Computed values

gas-phase ion-pair dissociation e⁻ + IrF2Cl2 → IrFCl2⁺ + F⁻ + e⁻ by r2SCAN-D4//ωB97X-D3(BJ) (remark: not checked against measurements; a ground state's spin is unsure) => E_th (thermochemical, 0 K) 10.07 eV
F⁺ + Nb + 2e⁻ channel in the electron ionization of gas-phase NbF by r2SCAN-D4//ωB97X-D3(BJ) (remark: not checked against measurements) => E_th (thermochemical, 0 K) 23.36 eV